Simulation summary

Formula, Symmetry, Method, Result
BaAg2SiSeS3, P1, DFT (r2SCAN), frequency of the most intense Raman mode 338 cm⁻¹; percentage of the total Raman spectral area in the strongest line 28; scattering efficiency of the strongest Raman line 650 ×10⁻⁹ per cm per sr; Raman efficiency summed over all modes 2300 ×10⁻⁹ per cm per sr; average high-frequency dielectric constant ε∞ 5.81
In2O3 (diindium trioxide), "Pbca, No. 61", DFT (r2SCAN), rms vibrational amplitude of In in the a direction at 298 K 0.062 Å; square root of the b-axis mean-square displacement of In at 298 K 0.065 Å; rms displacement of In along c at 298 K 0.065 Å; rms vibrational amplitude of O in the a direction at 298 K 0.072 Å; square root of the b-axis mean-square displacement of O at 298 K 0.076 Å; rms displacement of O along c at 298 K 0.075 Å